DFT results

MnSc6Sb2 (space group P-62m)
functional: r²SCAN + spin-orbit coupling
spin magnetization: 0.07 T

TiVMnCo (space group P4mm)
functional: r²SCAN + spin-orbit coupling
spin magnetization: 0.25 T

austenitic GaFeNi2
functional: r²SCAN + spin-orbit coupling
spin magnetization: 0.96 T
experiment: GaFeNi2 (orthorhombic martensite): saturation moment per atom 0.792 μB (5 K)

ZrFeAl (space group Imma)
functional: r²SCAN + spin-orbit coupling
spin magnetization: 0.34 T